| Compound | Symmetry | Functional | Remark | Calculated smallest direct gap [eV] |
|---|---|---|---|---|
| In4BPAs4 | Imm2 | TASK | doubtful: the gap is so narrow that the bands may be crossed or inverted | 0.133 |